With ωB97X-D3(BJ), we obtain for the TS of the protolysis SiH₂I₂(g) + HBr(g) → SiH₂BrI(g) + HI(g) (singlet reaction channel) an incipient H–I bond distance of 2.28 Å and a Mayer bond order of the forming H-I bond of 0.20.
With ωB97X-D3(BJ), we obtain for the pre-reaction complex of the gas-phase protolysis HfI₄ + CH₃CH(CH₃)OH → Hf(CH₃CH(CH₃)O)I3 + HI (multiplicity = 1) a d(H–I) for the bond formed by the reaction of 2.77 Å and a Mayer bond order for the hydrogen–iodine bond established in the course of the reaction of 0.04.